DFT results

α-quartz SiO2 (P3221), Ga on Si's site next to N on O's site
functional: HSE06
remark: the host may rearrange around Ga_Si–N_O(+3); Ga_Si–N_O(+3) may not be converged
net spin moment (charge +3): 1 μB

monoclinic hafnium oxide, La_Hf-Li_i associate
functional: HSE06
net spin moment (charge +2): 2 μB
net spin moment (charge +1): 1 μB
net spin moment (charge 0): 0 μB

h-boron nitride, N_B-N_B associate
functional: HSE06
net spin moment (charge +2): 0 μB
net spin moment (charge +1): 1 μB
net spin moment (charge 0): 0 μB

sapphire (alumina), F_O-H_i associate
functional: HSE06
net spin moment (charge +2): 0 μB
net spin moment (charge 0): 0 μB
net spin moment (charge -2): 0 μB

C (carbon) (Fd-3m, cubic), V_C-V_C associate
functional: HSE06
net spin moment (charge +2): 0 μB
net spin moment (charge +1): 1 μB
net spin moment (charge -2): 0 μB

zinc-blende gallium arsenide (F-43m, cubic), O_As-Si_Ga associate
functional: HSE06
remark: O_As–Si_Ga(-2) has rearranged away from the named sites
net spin moment (charge -2): 0 μB

4H-SiC (P63mc), As on Si's site next to N on C's site
functional: HSE06
net spin moment (charge +2): 0 μB
net spin moment (charge +1): 1 μB
net spin moment (charge 0): 0 μB

InGaZnO4 (IGZO) (P2/m, monoclinic), W_In-F_i associate, modeled as an ordered alloy
functional: HSE06
net spin moment (charge +2): 0 μB
net spin moment (charge +1): 1 μB

CaF2 (calcium fluoride) (Fm-3m, cubic), V_Ca-H_i associate
functional: HSE06
remark: the host may rearrange around v_Ca–H_i(+1)
net spin moment (charge +1): 0 μB

baddeleyite (zirconia), V_O-V_O associate
functional: HSE06
remark: another spin is within 0.1 eV
net spin moment (charge +2): 2 μB
net spin moment (charge -2): 0 μB

silicon-I, H_i-N_i associate
functional: HSE06
net spin moment (charge 0): 0 μB

w-aluminum nitride, Hf_Al-Zr_Al associate
functional: HSE06
net spin moment (charge +2): 0 μB
net spin moment (charge +1): 1 μB
net spin moment (charge 0): 2 μB
net spin moment (charge -1): 1 μB

2H-MoS2 (P63/mmc), Nb on Mo's site next to a vacancy of S
functional: HSE06
net spin moment (charge 0): 1 μB
net spin moment (charge -1): 0 μB
net spin moment (charge -2): 1 μB

zinc-blende gallium phosphide (F-43m, cubic), Mg_Ga-H_i associate
functional: HSE06
net spin moment (charge 0): 0 μB
net spin moment (charge -2): 0 μB

ordered Hf0.5Zr0.5O2 (Pc, monoclinic), F_O-Ti_Hf associate, modeled as an ordered alloy
functional: HSE06
net spin moment (charge +2): 1 μB
net spin moment (charge +1): 0 μB
net spin moment (charge 0): 1 μB
net spin moment (charge -1): 2 μB

α-germanium, Ga_Ge-Ga_Ge associate
functional: HSE06
net spin moment (charge -2): 0 μB

zinc-blende Si0.5Ge0.5, P_Si-O_i associate, modeled as an ordered alloy
functional: HSE06
remark: P_Si–O_i(+1) can rearrange into a lower defect
net spin moment (charge +1): 0 μB

tungstenite (tungsten disulfide) (P6_3/mmc, hexagonal), Cl_S-Mo_W associate
functional: HSE06
net spin moment (charge +1): 0 μB
net spin moment (charge 0): 1 μB

hexagonal La2O3 (P-3m1), Sr on La's site next to Y on La's site
functional: HSE06
remark: the host may rearrange around Sr_La–Y_La(+1)
net spin moment (charge +1): 2 μB

bixbyite indium oxide, Ga_In
functional: HSE06
net spin moment (charge +1): 1 μB
net spin moment (charge 0): 0 μB

CuAu-I ordered InGaAs2 (P-4m2), Be on Ga's site next to Si on Ga's site, an ordered alloy
functional: HSE06
remark: Be_Ga–Si_Ga(0) can rearrange into a lower defect
net spin moment (charge 0): 0 μB

rutile germanium dioxide (P4_2/mnm, tetragonal), As_Ge-N_O associate
functional: HSE06
remark: As_Ge–N_O(+6) may not be converged; the host may rearrange around As_Ge–N_O(+6)
net spin moment (charge +6): 0 μB

cubic yttrium oxide (Ia-3, cubic), Ge_Y-Si_Y associate
functional: HSE06
remark: the host may rearrange around Ge_Y–Si_Y(+4)
net spin moment (charge +4): 2 μB

monoclinic gallium oxide, Ca_Ga-Hf_Ga associate
functional: HSE06
net spin moment (charge +1): 1 μB
net spin moment (charge 0): 0 μB

anatase titanium dioxide (I4_1/amd, tetragonal), Al_Ti-Nb_Ti associate
functional: HSE06
remark: the host may rearrange around Al_Ti–Nb_Ti(+2); another spin is within 0.1 eV
net spin moment (charge +2): 2 μB

zinc-blende ZnSe, Li_Zn-V_Zn associate
functional: HSE06
remark: Li_Zn–v_Zn can rearrange into a lower defect
net spin moment (charge 0): 1 μB
net spin moment (charge -1): 0 μB
net spin moment (charge -2): 1 μB
net spin moment (charge -3): 0 μB

wurtzite GaN (P63mc), Mn on Ga's site next to interstitial H
functional: HSE06
net spin moment (charge +2): 3 μB
net spin moment (charge +1): 4 μB
net spin moment (charge 0): 5 μB